compound  symmetry  case  functional  remark  result
hercynite (iron aluminate)  -  Li<sub>i</sub> (q = 0), relative to the pure elements, supercell of 28 atoms  PBE  doubtful: it includes the strain energy of another functional's geometry  formation energy E<sub>f</sub> 1.46 eV
hafnium titanate  C2/m  -  PBEsol  -  cell volume per atom 12.7 Å³/atom
La2Pd3IrGe4  P4mm  Zn substituting for Ge (next to 2 Ir and 2 Pd), 12.5% Zn  PBE  -  a-axis lattice constant 4.384 Å; lattice parameter c 10.22 Å; average nearest-neighbor distance at the 4-coordinate dopant site 2.580 Å; change in average atomic volume -0.102 %
layered lithium niobite (11-20)  -  thickness t = 7.3 Å  PBE  -  surface formation energy 2.13 J m⁻²
Si3C2Ge  I-4m2  (100) surface, 6.5 Å film  PBEsol  -  surface formation energy 1.39 J m⁻²
Nb<sub>2</sub>S<sub>3</sub>Se  P3m1  S<sub>Se</sub> (q = 0) (site 1 of 2), 36-atom supercell  r2SCAN+D3(BJ)  doubtful  near-Fermi-level density of states (DOS, window half-width ≈ 0.4 eV) 0.668 states/eV per atom
barium zirconate  I4/mcm  -  PBE  -  a-axis lattice constant 5.981 Å; lattice parameter c 8.465 Å
MgZnO2  R-3m  (11-20) surface, 6.0 Å film  PBEsol  -  ionization energy 4.90 eV